Compound  Symmetry  System  Theory  Remark  Result
Pb6S3SeTe2  C2/m  +5.4% shear strain between [010] and [100]  r²SCAN  -  lowest zone-center optical phonon frequency (negative if imaginary) -52.05 cm-1
MnCrNb2  Fm-3m  -  r²SCAN  -  lowest zone-center optical phonon frequency (negative if imaginary) 236.6 cm-1
CuAuRb2Se2  C2/m  lattice parameters set to Rb2AuCuTe2 values  HSE  -  lowest zone-center optical phonon frequency (negative if imaginary) 25.17 cm-1
CdAg2SiSSe3  Cm  (001) in-plane biaxial strain of +2%, no out-of-plane cell relaxation  SevenNet-0 (machine-learned potential)  -  lowest zone-center optical phonon frequency (negative if imaginary) 33.84 cm-1
Pt2TiZrSi2  P-4m2  ε_biax = -1.5% in the (001) plane  PET-OMAD-S (machine-learned potential)  -  lowest zone-center optical phonon frequency (negative if imaginary) 99.04 cm-1
Cu2CaSiP  I4mm  -  PET-OMat-S (machine-learned potential)  -  lowest zone-center optical phonon frequency (negative if imaginary) 93.89 cm-1
Al2CuAgO4  P-6m2  ε_biax = -1.2% in the (0001) plane  LDA+U  -  lowest zone-center optical phonon frequency (negative if imaginary) 59.31 cm-1; one-third of the trace of the high-frequency dielectric tensor 5.425; long-wavelength index of refraction (isotropic average) 2.329; ne − no -0.165
Zn5S2SeTe2  Cm  ε_biax = -1% in the (001) plane  SevenNet-0 (machine-learned potential)  -  lowest zone-center optical phonon frequency (negative if imaginary) 44.50 cm-1
Se2S  C2  +1% biaxial strain in the (010) plane, other dimensions held  r2SCAN+D3(BJ)  doubtful: it relaxed to a cell whose proportions differ from the given one's by over 8%  lowest zone-center optical phonon frequency (negative if imaginary) 106.0 cm-1
N3Cl  Cmc2_1  under 2 GPa  r2SCAN+D3(BJ)  -  lowest zone-center optical phonon frequency (negative if imaginary) 84.46 cm-1
AlMnSi  I4/mmm  lattice parameters set to MnGaSi values  PET-OMat-S (machine-learned potential)  -  lowest zone-center optical phonon frequency (negative if imaginary) 118.0 cm-1
CaC2  P42/mnm  -  rVV10  -  lowest zone-center optical phonon frequency (negative if imaginary) -82.59 cm-1
PbMgSeS  P1  -  HISS  -  lowest zone-center optical phonon frequency (negative if imaginary) 13.16 cm-1
RuBaAs  P4/nmm  ε_biax = -1% in the (001) plane  GGA-PBEsol  -  lowest zone-center optical phonon frequency (negative if imaginary) 64.42 cm-1
Al5Ru  P4/mmm  -  GGA-PBEsol  -  lowest zone-center optical phonon frequency (negative if imaginary) 100.2 cm-1
Ag2BaSe2  P-3m1  lattice parameters set to SrAg2Se2 values  PET-OMAD-S (machine-learned potential)  -  lowest zone-center optical phonon frequency (negative if imaginary) 50.31 cm-1
Cu2ScLuO2Se2  P4mm  -  PBEsol+U+D3(BJ)-ATM  -  lowest zone-center optical phonon frequency (negative if imaginary) 58.27 cm-1; one-third of the trace of the high-frequency dielectric tensor 8.417; long-wavelength index of refraction (isotropic average) 2.901
In2GaP3  P3m1  -0.75% biaxial strain in the (0001) plane  r²SCAN  -  lowest zone-center optical phonon frequency (negative if imaginary) 51.30 cm-1; κl,avg (300 K) 38.80 W/(m K); lattice thermal conductivity perpendicular to the c axis at 300 K 39.74 W/(m K); c-axis κ_lat at 300 K 36.90 W/(m K); Tr(κL)/3 at 300 K with zero isotopic mass variance 39.52 W/(m K)
NbMo2Si6  C222  +2% biaxial strain in the (001) plane  r²SCAN  -  lowest zone-center optical phonon frequency (negative if imaginary) 178.9 cm-1
Rh  P6_3/mmc  -  GGA-PBEsol  -  lowest zone-center optical phonon frequency (negative if imaginary) 95.55 cm-1
Ir5Mo  Cmmm  lattice parameters set to CrIr5 values  MACE-MPA-0 (machine-learned potential)  -  lowest zone-center optical phonon frequency (negative if imaginary) 111.2 cm-1
OsTaLiSi  F-43m  -  WC  -  lowest zone-center optical phonon frequency (negative if imaginary) 187.5 cm-1
KHS  P2_1/m  -  GGA-PBEsol  -  lowest zone-center optical phonon frequency (negative if imaginary) 47.62 cm-1; one-third of the trace of the high-frequency dielectric tensor 2.976; long-wavelength index of refraction (isotropic average) 1.725
BaSb2As2O11  R-3m  -  GGA-PBEsol  -  lowest zone-center optical phonon frequency (negative if imaginary) -194.9 cm-1